Computed values

At the r²SCAN+rVV10 level, La8Sb4AsSe3 (#166) shows a band center ε_4p − EF of occupied Se states of -4.22 eV.
At the r²SCAN+rVV10 level, NpKS3 (#221) shows a band center ε_3p − EF of occupied S states of -2.35 eV.